Calculated properties

r²SCAN gives an O vacancy in a stack of monoclinic HfO2(010) between TiN(001) electrodes (9.9 Å from the electrode's outer plane at interface 1, in the monoclinic HfO2, at a site bonded to 3 Hf, 9.4×10¹³ per cm²) (remark: one site in one model) a charge state at the electrode Fermi level of 0.00 e, a Bader electron transfer from the defect to the electrode of 0.00 and a smallest Hf-Hf separation across the vacancy of 3.29 Å. HSE06 predicts that aluminum on hafnium's site in a stack of monoclinic HfO<sub>2</sub>(001) sandwiched between Ti<sub>3</sub>AlC(001) electrodes (interface 2, m-HfO<sub>2</sub> side, 8.5 Å from the electrode's surface plane, site bonded to 7 O, 7.5×10¹³ /cm²) (remark: one site in one model; run without spin) has a charge state at the electrode Fermi level of -1 e, a Bader electron transfer from the defect to the electrode of -0.13, a minimum bond length at the Al atom (Al–O bond) of 1.86 Å and a net atomic charge of Al from Bader analysis of 2.59 e.